First-principles data

Calculations on Ba2Ca2Sb2O in I4/mmm with r2SCAN+rVV10 yield a density of 4.85 g/cm³, an energy above competing phases of -49 meV/atom and a cohesive energy of 4.39 eV/atom. Calculations on Cu5AlTe4 in No. 121 with r2SCAN+rVV10 yield a net moment of 0.00 μB/atom.